Computed values

## PdNb2S6, sheet
SCAN results
DOS within ~0.2 eV of EF: 0.125 states/eV per atom

## Ag3Cu3Sn2 (Pm), +3% shear strain between [010] and [100]
DFT (PBEsol) results
DOS within ~0.2 eV of EF: 0.288 states/eV per atom
strain energy Es: 1.791 meV atom⁻¹
τ_shear: 1.185 GPa

## rhombohedral K2Mg3Ga3 (R3m), sheared by +2.25% between the [11-20] and [1-100] axes
DFT (PBEsol) results
DOS within ~0.2 eV of EF: 0.315 states/eV per atom
strain energy Es: 0.402 meV atom⁻¹
τ_shear: 0.235 GPa

## Pd2Cu (Cmcm), at 8 GPa
DFT (PBE) results
DOS within ~0.2 eV of EF: 0.923 states/eV per atom

## PbSiCSn (Pmm2), on the lattice of GeSiCSn
DFT (PBEsol) results
DOS within ~0.2 eV of EF: 0.272 states/eV per atom

## B2 ScRu (Pm-3m), +1.5% uniaxial strain along [110]
DFT (PBE) results
DOS within ~0.2 eV of EF: 0.944 states/eV per atom
⟨vF⟩: 5.083 10⁵ m/s
strain energy Es: 1.564 meV atom⁻¹
σ_uniaxial (tensile > 0): 1.989 GPa

## trigonal SnSi2CGe2 (P3m1)
r²SCAN+rVV10 results
DOS within ~0.2 eV of EF: 0.243 states/eV per atom

## tetragonal Ca2CuO2Cl2 (I4/mmm), -2.4% (001) biaxial strain
PBE+D4 results
DOS within ~0.2 eV of EF: 0.105 states/eV per atom

## Cr2WMoN4 (Cm)
DFT (PBE) results
DOS within ~0.2 eV of EF: 0.634 states/eV per atom

## rhombohedral LiBiSe3 (R-3c), lattice parameters set to LiNbSe3 values
DFT (PBEsol) results
DOS within ~0.2 eV of EF: 0.856 states/eV per atom

## hexagonal TiMoS4 (P-6m2), -0.75% uniaxial strain parallel to [1-100]
DFT (LDA) results
remark: doubtful: the average over energy may be far from the value at the Fermi level itself, and can even change the other way
DOS within ~0.2 eV of EF: 0.223 states/eV per atom

## cubic Ag3Zn (Pm-3m), lattice parameters set to Hg3Zn values
PW91 results
DOS within ~0.2 eV of EF: 0.386 states/eV per atom

## rutile NbO2
DFT (LDA) results
DOS within ~0.2 eV of EF: 0.505 states/eV per atom
Voigt–Reuss–Hill shear modulus: 96.30 GPa
Hill Young's modulus EH: 258.1 GPa
elastic constant C11: 349.4 GPa
elastic constant C12: 275.0 GPa
elastic constant C13: 204.5 GPa
experiment: NbO2 (tetragonal, I41/a): shear modulus 97.19 GPa (296 K, Hill average from single-crystal constants, ultrasonic pulse)

## Mg2CuZnO4 (P4/mmm), on the lattice of Mg2CdZnO4
DFT (PBEsol) results
DOS within ~0.2 eV of EF: 0.202 states/eV per atom
maximum local spin moment: 0.000 μ_B

## orthorhombic ZrTiMo2Si4 (Pmm2), -1% uniaxial strain parallel to [001]
LDA (VWN) results
DOS within ~0.2 eV of EF: 0.604 states/eV per atom

## tetragonal LuPt2Si2 (I4/mmm)
SCAN results
DOS within ~0.2 eV of EF: 0.547 states/eV per atom